Crystal & Case & Method & Remark & Result \\
\hline
NH$_{2}$- and NH-containing a-Si$_{3}$N$_{4}$ in a rearranged atomic configuration & one impact of a neutral 35 eV Ar atom, incident along the normal, aimed at a point 0.1 Å from the highest Si atom, on a line that passes 0.60 Å from H 0.7 Å above the top and 0.66 Å from N at the top, slab at 0 K & r²SCAN molecular dynamics & not checked against measurements; the total energy wasn't well conserved; one trajectory, not a mean; a learned potential made the glass & kinetic energy E$_{k}$ of Ar after scattering from the surface 0.85 eV; E$_{out}$/E$_{in}$ for reflected Ar 2.4 % \\
Si0.5Ge0.5(100)-(2×1), with one Cl on each dimer atom & one impact of a neutral 35 eV Ar atom, incident along the normal, aimed at a point 0.1 Å from the highest Si atom, on a line that passes 0.64 Å from Cl 1.9 Å above the top and 0.10 Å from Si at the top, slab at 0 K & r²SCAN molecular dynamics & not checked against measurements; the slab is thin for this impact; one trajectory, not a mean & kinetic energy E$_{k}$ of Ar after scattering from the surface 1.75 eV; E$_{out}$/E$_{in}$ for reflected Ar 5.0 %; exit angle of the scattered Ar from the surface normal 6 °; scattering angle of reflected Ar relative to the incident direction 174 ° \\